HISS gives an O vacancy holding one H in amorphous InGaZnO4 (cooled at 270 K/ps) (remark: a learned potential made the glass; not checked against measurements) a std. dev. of ΔEr per H over sites, vacancy filled from H2 gas, charge 0 when empty and +1 when filled, Fermi level at the conduction band minimum of 0.32 eV and a std. dev. of ΔEr per H over sites, vacancy filled from H2 gas, charge +2 when empty and +1 when filled, Fermi level at the conduction band minimum of 0.59 eV.